Simulation summary

Q: What does DFT-PBEsol give for In substituting for Sn (4-fold site) in Ba2Ag4Sn3Bi [P-4m2] (1 in 12)?
A: The substitution energy is 0.2 eV.

Q: What does DFT (r2SCAN) give for lutetium at the barium position in orthorhombic perovskite BaTiO3 (1 in 8)?
A: The substitution energy is 0.4 eV.

Q: What does DFT (r2SCAN) give for indium at the tin position in wurtzite-stannite Ag2HgSnS4 (1 in 4)?
A: The substitution energy is 0.1 eV.

Task: estimate the hybrid DFT (HSE06) result for hydrogen at the oxygen position in rock salt CaO (1 in 27) (remark: doubtful: it includes the strain energy of another functional's geometry).
Answer: substitution energy 6.7 eV

Task: estimate the DFT-PBEsol result for arsenic at the selenium position in CdZnSSe [Pmn21] (1 in 8).
Answer: substitution energy 2.2 eV

Task: estimate the SCAN+rVV10 result for Sb substituting for As (8-fold site) in Ta2As3P [C2/m] (1 in 18) (remark: doubtful: it includes the strain energy of another functional's geometry).
Answer: substitution energy 0.9 eV

Q: What does DFT-PBEsol give for Cl substituting for Br in a sheet of Sr2SeBr2 (1 in 14)?
A: The substitution energy is -0.4 eV.

Task: estimate the hybrid DFT (HSE06) result for La substituting for Sr (next to 12 Al and 4 Sr) in Sr3CaAl8 [P3m1] (1 in 9) (remark: doubtful: it includes the strain energy of another functional's geometry).
Answer: substitution energy -0.9 eV

Task: estimate the r2SCAN+SOC result for phosphorus at the arsenic position (next to 4 Y and 2 Zr) in Y3ZrAs4 [Cmmm] (1 in 16) (remark: doubtful: it includes the strain energy of another functional's geometry).
Answer: substitution energy -0.2 eV

Q: What does r2SCAN+D4 give for zinc at the aluminum position (site 1 of 6) in Al2AsSb [Pm] (1 in 12) (remark: doubtful: it includes the strain energy of another functional's geometry)?
A: The substitution energy is 0.7 eV.

Task: estimate the SevenNet-0 (machine-learned potential) result for N substituting for O (site 1 of 3) in GeGa2O4 [Ama2] (1 in 24).
Answer: substitution energy 3.4 eV

Q: What does DFT (r2SCAN) give for cobalt at the silicon position (site 5 of 13) in Sn3Si13 [Cm] (1 in 26) (remark: doubtful)?
A: The substitution energy is 1.6 eV.